First-principles data

Task: estimate the DFT-HSE06 result for a (001)-oriented NaAlSe2 surface (space group C2/m) (slab thickness = 5.6 Å).
Answer: mean nearest-neighbor separation 2.435 Å, geometric slab thickness excluding atomic radii 4.359 Å and shortest interatomic contact 2.203 Å

Q: What does DFT-HSE06 give for the (11-20) surface of InAlSbAs (space group P3m1) (13.0 Å film)?
A: The mean nearest-neighbor separation is 2.545 Å, the geometric slab thickness excluding atomic radii is 11.42 Å and the shortest interatomic contact is 2.405 Å.

Task: estimate the DFT-PBEsol result for the (100) surface of ZrV2B2 (space group I4/mmm) (10.2 Å film).
Answer: mean nearest-neighbor separation 2.098 Å, geometric slab thickness excluding atomic radii 8.469 Å and shortest interatomic contact 1.695 Å

Task: estimate the DFT-PBEsol result for a (110)-oriented Mn2Fe3Pd3Ni2 surface (space group P4mm) (slab thickness = 3.8 Å) (remark: not the ground state).
Answer: mean nearest-neighbor separation 2.479 Å, geometric slab thickness excluding atomic radii 2.153 Å and shortest interatomic contact 2.342 Å

Q: What does DFT-r2SCAN give for a (110)-oriented Ag3CuAl3 surface (space group I4mm) (slab thickness = 6.3 Å)?
A: The mean nearest-neighbor separation is 2.654 Å, the geometric slab thickness excluding atomic radii is 4.545 Å and the shortest interatomic contact is 2.448 Å.

Q: What does DFT-r2SCAN give for a (010)-oriented Ge2Sb2SeTe4 surface (space group Cm) (slab thickness = 8.9 Å)?
A: The mean nearest-neighbor separation is 2.726 Å, the geometric slab thickness excluding atomic radii is 6.034 Å and the shortest interatomic contact is 2.586 Å.

Task: estimate the r2SCAN+D3(BJ) result for a sheet of TiSnSe2Te2 (space group P2/m) (2 layers).
Answer: mean nearest-neighbor separation 2.681 Å, thickness excluding van der Waals radii 10.13 Å and average spacing between adjacent layers 6.508 Å

Task: estimate the DFT-PBEsol result for a (100)-oriented diiron phosphide surface (space group Pnma) (slab thickness = 11.0 Å).
Answer: mean nearest-neighbor separation 2.191 Å, geometric slab thickness excluding atomic radii 10.21 Å and shortest interatomic contact 2.105 Å

Task: estimate the DFT-r2SCAN result for a (010)-oriented Ba2PtAuAl4 surface (space group Amm2) (slab thickness = 4.3 Å).
Answer: mean nearest-neighbor separation 2.622 Å, geometric slab thickness excluding atomic radii 5.837 Å and shortest interatomic contact 2.454 Å

Task: estimate the DFT-HSE06 result for the (110) surface of Cs2LiFeCl6 (space group Fm-3m) (10.6 Å film) (remark: not the ground state).
Answer: mean nearest-neighbor separation 2.621 Å, geometric slab thickness excluding atomic radii 10.51 Å and shortest interatomic contact 2.262 Å

Q: What does DFT-r2SCAN give for the (100) surface of RuRh3 (space group I4/mmm) (3.8 Å film)?
A: The mean nearest-neighbor separation is 2.497 Å, the geometric slab thickness excluding atomic radii is 2.719 Å and the shortest interatomic contact is 2.465 Å.

Q: What does DFT-r2SCAN give for a (100)-oriented CdHg4STe4 surface (space group Imm2) (slab thickness = 9.0 Å)?
A: The mean nearest-neighbor separation is 2.685 Å, the geometric slab thickness excluding atomic radii is 7.580 Å and the shortest interatomic contact is 2.496 Å.